[phonons alone in r2SCAN, at 300 K] lanthanum zinc oxide (La3ZnO) in No. 74: electronic mean free path ℓ at T = 300 K from r²SCAN, with any spin–orbit coupling correction included = 2.6 nm, resistivity due to electron-phonon scattering at 300 K = 96.78 uOhm cm
[phonons alone in r2SCAN, at 300 K] beta-MoB2 in R-3m: electronic mean free path ℓ at T = 300 K from r²SCAN, with any spin–orbit coupling correction included = 9.6 nm, r2SCAN electron-phonon resistivity at 300 K, SOC-corrected where applicable = 9.83 uOhm cm
[phonons alone in r2SCAN, at 300 K] Zr5N6 in C2/m: electronic mean free path ℓ at T = 300 K from r²SCAN, with any spin–orbit coupling correction included = 3.9 nm, r2SCAN electron-phonon resistivity at 300 K, SOC-corrected where applicable = 42.55 uOhm cm
[the Boltzmann equation for a metal (on r2SCAN's electron-phonon coupling, with PBEsol's spin-orbit correction)] ReAl in P4/nmm: electronic mean free path ℓ at T = 300 K from r²SCAN, with any spin–orbit coupling correction included = 12.3 nm, resistivity due to electron-phonon scattering at 300 K = 42.18 uOhm cm, r2SCAN resistivity of a square wire of width 8 nm at 300 K, including any spin-orbit correction = 90.4 uOhm cm, r2SCAN Drude scattering time τ of electrons at 300 K, including any SOC correction = 30.7 fs, r2SCAN electrical resistivity anisotropy ratio (max/min, including any SOC correction) = 1.11, electrical resistivity due to phonon scattering at 300 K in the direction of highest conductivity (r²SCAN plus any spin-orbit coupling correction) = 40.84 uOhm cm
[phonons alone in r2SCAN, at 300 K] Zr3GeO in No. 63: electronic mean free path ℓ at T = 300 K from r²SCAN, with any spin–orbit coupling correction included = 6.9 nm, r2SCAN electron-phonon resistivity at 300 K, SOC-corrected where applicable = 41.74 uOhm cm
[the Boltzmann equation for a metal (on r2SCAN's electron-phonon coupling, with PBEsol's spin-orbit correction)] Hf-Pd-Au compound HfPdAu2 in No. 59: electronic mean free path ℓ at T = 300 K from r²SCAN, with any spin–orbit coupling correction included = 10.7 nm, resistivity due to electron-phonon scattering at 300 K = 19.74 uOhm cm, r2SCAN resistivity of a square wire of width 8 nm at 300 K, including any spin-orbit correction = 33.5 uOhm cm, r2SCAN Drude scattering time τ of electrons at 300 K, including any SOC correction = 14.4 fs, r2SCAN electrical resistivity anisotropy ratio (max/min, including any SOC correction) = 1.81, electrical resistivity due to phonon scattering at 300 K in the direction of highest conductivity (r²SCAN plus any spin-orbit coupling correction) = 15.49 uOhm cm
[the Boltzmann equation for a metal (on r2SCAN's electron-phonon coupling, with PBEsol's spin-orbit correction)] niobium iridium silicide (NbIrSi) in No. 62: electronic mean free path ℓ at T = 300 K from r²SCAN, with any spin–orbit coupling correction included = 8.6 nm, r2SCAN electron-phonon resistivity at 300 K, SOC-corrected where applicable = 62.10 uOhm cm, r2SCAN resistivity of a square wire of width 8 nm at 300 K, including any spin-orbit correction = 96.3 uOhm cm, τ_Drude(300 K) = 27.22 fs, r2SCAN electrical resistivity anisotropy ratio (max/min, including any SOC correction) = 1.71, electrical resistivity due to phonon scattering at 300 K in the direction of highest conductivity (r²SCAN plus any spin-orbit coupling correction) = 51.21 uOhm cm
[the Boltzmann equation for a metal (on r2SCAN's electron-phonon coupling, with PBEsol's spin-orbit correction)] tantalum niobium carbide (Ta3NbC4) in No. 65: electronic mean free path ℓ at T = 300 K from r²SCAN, with any spin–orbit coupling correction included = 3.5 nm, r2SCAN electron-phonon resistivity at 300 K, SOC-corrected where applicable = 23.46 uOhm cm, r2SCAN resistivity of a square wire of width 8 nm at 300 K, including any spin-orbit correction = 28.5 uOhm cm, r2SCAN Drude scattering time τ of electrons at 300 K, including any SOC correction = 3.8 fs, ρ_max/ρ_min over crystal directions = 1.11, intrinsic (phonon-limited) resistivity along the easy transport direction at 300 K = 22.32 uOhm cm
[phonons alone in r2SCAN, at 300 K] Ti3CN2 in No. 71: electronic mean free path ℓ at T = 300 K from r²SCAN, with any spin–orbit coupling correction included = 5.7 nm, resistivity due to electron-phonon scattering at 300 K = 15.33 uOhm cm
[phonons alone in r2SCAN, at 300 K] D03 AlCu3: electronic mean free path ℓ at T = 300 K from r²SCAN, with any spin–orbit coupling correction included = 16.7 nm, resistivity due to electron-phonon scattering at 300 K = 4.42 uOhm cm
[the Boltzmann equation for a metal (on r2SCAN's electron-phonon coupling, with PBEsol's spin-orbit correction)] Rb-Pt-Sn compound RbPt4Sn12 in No. 204: electronic mean free path ℓ at T = 300 K from r²SCAN, with any spin–orbit coupling correction included = 4.2 nm, resistivity due to electron-phonon scattering at 300 K = 82.58 uOhm cm, r2SCAN resistivity of a square wire of width 8 nm at 300 K, including any spin-orbit correction = 129.4 uOhm cm, r2SCAN Drude scattering time τ of electrons at 300 K, including any SOC correction = 8.4 fs, r2SCAN electrical resistivity anisotropy ratio (max/min, including any SOC correction) = 1.00, electrical resistivity due to phonon scattering at 300 K in the direction of highest conductivity (r²SCAN plus any spin-orbit coupling correction) = 82.58 uOhm cm
[the Boltzmann equation for a metal (on r2SCAN's electron-phonon coupling, with PBEsol's spin-orbit correction)] Al2Hf5N3 in R-3m: electronic mean free path ℓ at T = 300 K from r²SCAN, with any spin–orbit coupling correction included = 5.5 nm, r2SCAN electron-phonon resistivity at 300 K, SOC-corrected where applicable = 41.04 uOhm cm, r2SCAN resistivity of a square wire of width 8 nm at 300 K, including any spin-orbit correction = 53.9 uOhm cm, r2SCAN Drude scattering time τ of electrons at 300 K, including any SOC correction = 11.6 fs, ρ_max/ρ_min over crystal directions = 1.59, intrinsic (phonon-limited) resistivity along the easy transport direction at 300 K = 35.97 uOhm cm